Calculations on Cu3AsSe4 in P-43m with TPSS yield an E_f of -0.1 eV atom⁻¹. Measurements on Cu3AsSe4 (I-42m) find a formation enthalpy of -157.2 kJ/mol (298 K, EMF).

Calculations on CaGeN2 in I-42d with PBEsol yield an E_f of -0.8 eV atom⁻¹.